{"formula": "LiBrF6", "sg": "Fm-3m", "xc": "r2SCAN", "calculated band-gap energy [eV]": 4.08}
{"formula": "AgInAt4", "sg": "I-4", "xc": "HSE06", "ΔHf [eV/atom]": -0.42}